| Formula | Space group | Functional | Remark | Result | measured |
|---|---|---|---|---|---|
| RbVCl6 | F-43m | GGA-PBE | - | computed direct band gap 0.90 eV | - |
| Sr4FeO5 | Immm | a learned potential, harmonic, on a structure that the potential relaxed and DFT didn't | - | lowest zone-center optical phonon frequency (MLIP, imaginary shown as negative) 73 cm^-1; ω_max(Γ) (MLIP, no LO-TO splitting) 665 cm^-1; lowest vibrational wavenumber among modes that double the unit cell (machine-learned force field, negative when imaginary) 41 cm^-1; most negative phonon frequency (MLIP, 0 if no imaginary modes) 0 cm^-1; upper limit of the phonon spectrum predicted by an ML potential 710 cm^-1; average vibrational frequency calculated with a machine-learned force field 246 cm^-1 | - |
| tetragonal CuMn3Li2P3 | No. 129 | r²SCAN | - | total magnetic moment per atom 0.0 μB per atom | - |
| Cs3GaF6 | Fm-3m | r²SCAN+rVV10 | - | ρ_calc 4.78 g/cm³; cohesion energy 4.16 eV atom⁻¹ | - |
| rhombohedral TcMnSb2O6 | No. 146 | r²SCAN | the magnetic order is undecided | maximum local magnetic moment 4.03 μB; volume magnetization μ0M 0.14 T; ferromagnetic stabilization energy relative to the lowest competing magnetic order -130 meV per magnetic atom | - |
| spinel manganese ferrite | - | HSE | - | computed direct band gap 1.64 eV; ρ_calc 4.97 g/cm³; decomposition energy (negative if stable) -37 meV per atom | density 4.95 g/cm³ (jacobsite) |
| Sr2PtCu3 | P6/mmm | r²SCAN | - | total magnetic moment per atom 0.0 μB per atom | - |
| cubic Fe4PaP12 | No. 204 | r²SCAN | - | E_f -0.6 eV atom⁻¹ | - |